DFT results

Calculations on LaAuSi2 (space group R-3m) with PET-OMAD-S (machine-learned potential) (remark: doubtful: it relaxed to a cell whose proportions differ from the given one's by over 8%) yield a ΔEf of -0.6 eV atom⁻¹.
Calculations on MgZn₂SeTeS (space group Cm, monoclinic) with OFR2 (remark: doubtful) yield a mh* (harmonic average over directions) of 0.367 mₑ.
With DFT (LDA), we obtain for Re2S2SeTe (space group P3m1) a DOS within ~0.2 eV of EF of 0.690 states/eV per atom.
Calculations on Pt₃Cu (space group P6₃/mmc, hexagonal) with DFT-r2SCAN yield a mean atomic volume of 14 Å³ per atom.
Calculations on ordered Nb₀.₅Ta₀.₅Mo₂ (space group Cmmm, orthorhombic) with PET-MAD-S 1.6 (machine-learned potential) yield a compression modulus of 174 GPa.
Calculations on MgZrF₆ (space group R-3, rhombohedral) with DFT-r2SCAN yield a ΔEf of -4.0 eV atom⁻¹.
Calculations on Hf2TiSe6 (space group R-3) with HSE06+D3(BJ) yield a ΔEf of -1.4 eV atom⁻¹.
With DFT-HSE06, we obtain for Ti2Rh (space group I4/mmm) (-1.2% biaxial strain in the (001) plane) a mean atomic volume of 15 Å³ per atom.
Calculations on NbO (space group Pm-3m, cubic) with MS2 yield a DOS within ~0.2 eV of EF of 0.355 states/eV per atom.
With PET-OMat-S (machine-learned potential), we obtain for BaCaNi (space group P21/m) a lowest optical-branch frequency at the BZ center (negative for an imaginary mode) of 48.69 cm^-1.
With DFT (LDA), we obtain for Sr₃MgO (space group Pm-3m, cubic) a mean atomic volume of 28 Å³ per atom.
Calculations on BeZn₂SSe₂ (space group Imm2, orthorhombic) with DFT-PBEsol yield a lowest optical-branch frequency at the BZ center (negative for an imaginary mode) of 70.88 cm^-1, an average electronic part of the relative permittivity of 6.587, a directionally averaged lattice thermal conductivity κL at 300 K of 14.96 W m-1 K-1, a κl,avg (300 K, no isotope scattering) of 15.68 W m-1 K-1 and a polarization-averaged long-wavelength refractive index of 2.566.
Calculations on NaAlAsH (space group P63mc) (at 3 GPa) with DFT-HSE06 yield a calculated electronic band gap of 2.8 eV.
Calculations on AgHfSb (space group P4/nmm, tetragonal) with DFT-PBEsol (remark: without LO-TO splitting) yield a highest optical phonon frequency at Γ of 167 cm^-1.
Calculations on GaSnO₂ (space group R-3m, rhombohedral) with DFT-PBEsol (remark: doubtful) yield a c-axis unscreened plasma energy of 1.941 eV and a ρλ along the c-axis of 140.4 10⁻¹⁶ Ω m².
Calculations on VWSe₂Te₂ (space group P3m1, trigonal) with rVV10 yield a compression modulus of 42 GPa.
Calculations on B1-MoN with PBEsol+SOC yield a DOS within ~0.4 eV of EF of 0.791 states/eV per atom.
With optB88-vdW, we obtain for PdAg₅ (space group Cmmm, orthorhombic) a calculated electronic band gap of 0.0 eV.
With DFT-PBEsol, we obtain for WMoRu (space group P4/nmm, tetragonal) (on the lattice of NbMoRu) a DOS within ~0.2 eV of EF of 0.760 states/eV per atom, an orientationally averaged unscreened plasma frequency of 3.978 eV, an unscreened plasma energy in the basal plane of 4.482 eV, a c-axis unscreened plasma energy of 2.703 eV, a ⟨ρλ⟩ (orientational average) of 12.02 10⁻¹⁶ Ω m² and a basal-plane ρλ of 9.266 10⁻¹⁶ Ω m².
Calculations on Y₄Te₃ (space group R-3m, rhombohedral) with DFT-r2SCAN yield a compression modulus of 58 GPa.
With DFT-r2SCAN, we obtain for zinc-blende ZnTe (+6.75% shear strain between [001] and [110]) a strain energy of 13.69 meV per atom and a stress in shear of 2.273 GPa.
Calculations on SrPtZn₂ (space group R3m, rhombohedral) with DFT-r2SCAN yield a mean atomic volume of 22 Å³ per atom.
Calculations on Hf₂PtSe₄Te₂ (space group P3m1, trigonal) with rVV10 yield a ρ of 7.784 g/cm3, a mean NN distance of 2.709 angstrom, an a of 3.874 angstrom, a unit-cell edge length c of 18.43 angstrom and a mean distance between the platinum site and the 6 closest atoms of 2.642 angstrom.
Calculations on BaMgPH (space group P6₃mc, hexagonal) (-1% biaxial strain in the (0001) plane) with PET-OMAD-S+D3(BJ) (machine-learned potential) yield a strain energy of 1.371 meV per atom and an avg. in-plane stress (+ = tension) of -1.031 GPa.